Simulation summary

| Formula | Symmetry | Functional | Rigidity modulus [GPa] | Modulus of elasticity in tension [GPa] | experiment |
|---|---|---|---|---|---|
| ordered In$_{0.5}$Ga$_{0.5}$As | No. 33 | r2SCAN+rVV10 | 36 | 92 | - |
| Ni$_3$Ga$_4$Sb | No. 160 | r2SCAN | 59.5 | 153 | - |
| Y$_{15}$ThN$_{16}$ | No. 229 | r2SCAN | 124 | 300 | - |
| BaCu$_3$ | No. 166 | r2SCAN | 22 | 58 | - |
| monoclinic zirconium dioxide | - | r2SCAN | 92 | 237 | shear modulus 97 GPa (monoclinic, polycrystal, extrapolated to zero porosity), Young's modulus 245 GPa (monoclinic) |
| NaLi$_2$Sr$_8$Cu$_2$Si$_4$Cl$_5$ | No. 166 | r2SCAN+rVV10 | 26 | 62 | - |
| SrBi$_2$O$_2$F$_4$ | No. 139 | r2SCAN+rVV10 | 41 | 111 | - |
| LiYMo$_6$Se$_8$ | No. 1 | r2SCAN | 36 | 92 | - |
| FeNi$_2$Zn | No. 123 | r2SCAN | 64 | 172 | - |
| PtTi13O28 | C2 | r2SCAN+U | 63 | 171 | - |
| ZrZnSb$_2$ | No. 59 | r2SCAN | 49 | 124 | - |
| Na$_{15}$CuMo$_8$O$_{32}$ | No. 166 | r2SCAN | 27 | 72 | - |
| LiScCo$_2$Sn$_2$ | No. 164 | r2SCAN | 42 | 99 | - |
| K$_2$MnBAsO$_6$ | No. 4 | r2SCAN+U | 17 | 45 | - |
| Al5Si18C20PN4 | Pm | r2SCAN | 182 | 428 | - |
| Hf2NbC2N | Immm | r2SCAN | 200 | 483 | - |